DFT results

[r2SCAN] ordered Hf₀.₅Zr₀.₅O₂ (#4), Zr-site Na, chemically ordered alloy: displacement of the Na atom from the lattice site (charge +1) = 0.33 Å